Formula	Space group	Case	Theory	Theoretical energy band gap [eV]
RbKSe5	Cm	(010) surface, 8.4 Å film	HISS	2.04
CGeSi6	R3m	(11-20) surface plane, 7.4 Å thick film	DFT (PBEsol)	0.00
Pt10InGa5	P2/m	-	HSE06 hybrid DFT	0.00
CsAuC2	C2/m	-	HSE06 hybrid DFT	2.91
Ca2N5W2	C2/m	(001) surface plane, 11.4 Å thick film	r2SCAN meta-GGA	0.00
BiO3Sc	Pnma	-	HSE06 hybrid DFT	4.08
CaIn4Ir	Pmma	(001) surface plane, 14.9 Å thick film	HSEsol	0.00
Se3Sn4Te	Pm-3m	-	HISS	0.00
AsLiSr	Pnma	(010) surface plane, 9.0 Å thick film	HSE06 hybrid DFT	1.54
LaMgSi2	I41/amd	(110) surface plane, 7.6 Å thick film	HSE06 hybrid DFT	0.00
Co4Ni3Ru	Pmm2	(110) surface plane, 8.1 Å thick film	HSE06 hybrid DFT	0.00
Cr5V4	I4/mmm	(110) surface plane, 12.2 Å thick film	DFT (PBEsol)	0.00
BeHg4S2Se3	Imm2	-	HSE06 hybrid DFT	0.37
AlLa2Si	-	(110) surface slab, ≈10-Å-thick layer with the outermost La substituted by Y, indices in the ordered crystal's lattice basis	HSE12s	0.00
Fe4Te3SeS4	Cm	-	DFT (PBEsol)	0.00
marcasite-type nickel diselenide	Pnnm	(100) surface plane, 7.3 Å thick film	HSE06 hybrid DFT	0.00